First-principles data

PBEsol predicts that the solute Sn on the (111) surface of Ir (Fm-3m) (unreconstructed, with the B step (close-packed, with a triangular microfacet), on the vicinal (332) surface with terraces 12.5 Å wide, one Sn per 8.1 Å of step, with Sn in place of a step-edge Ir atom) (remark: converged only to about 0.04 eV) has a ΔΦ relative to the clean surface of -0.16 eV. PBEsol predicts that the solute element Ga at the (100)-oriented free surface of copper (Cu) (Fm-3m, cubic) (surface: vicinal (9 -1 1) (no reconstruction), step-edge direction: [011], terrace width: 11.4 Å, coverage: 1 Ga per 7.6 Å of step, Ga site: terrace adatom) (remark: converged only to about 0.04 eV) has a ΔΦ relative to the clean surface of -0.08 eV. PBEsol predicts that O atom adsorption on the (111) surface of aluminium (Al) (Fm-3m, cubic) (stepped (332) slab, no reconstruction, step type: B (close-packed, triangular microfacet), terrace width: 13.1 Å, coverage: 1 O per 8.5 Å of step, site: step, Al coordination: 2 edge + 1 foot) (remark: converged only to about 0.04 eV) has a ΔΦ relative to the clean surface of -0.06 eV. PBEsol predicts that I atom adsorption on the (0001) surface of ruthenium metal (Ru) (P6<sub>3</sub>/mmc, hexagonal) (close-packed A step (square-faceted riser), non-reconstructed (01-19) vicinal with terraces of mean width 10.5 Å bounded alternately by A and B steps, I midway between steps at an hcp hollow site with 3 terrace Ru neighbors, line density 1 I per 8.1 Å of step) (remark: converged only to about 0.04 eV) has a ΔΦ relative to the clean surface of -0.18 eV. PBEsol predicts that H atom adsorption on the (111) surface of metallic rhodium (Rh) (Fm-3m, cubic) (stepped (332) slab, no reconstruction, step type: B (close-packed, triangular microfacet), terrace width: 12.3 Å, coverage: 1 H per 8.0 Å of step, site: step, Rh coordination: 2 edge + 1 foot) (remark: converged only to about 0.04 eV) has a ΔΦ relative to the clean surface of 0.03 eV. PBEsol predicts that the solute element Si at the (111)-oriented free surface of cobalt metal (Co) (Fm-3m, cubic) (unreconstructed stepped (332) surface, 11.3 Å wide terraces, close-packed B steps with triangular microfacets, one first-layer Co at the step bottom replaced by Si every 7.3 Å along the step) (remark: converged only to about 0.04 eV) has a ΔΦ relative to the clean surface of 0.03 eV.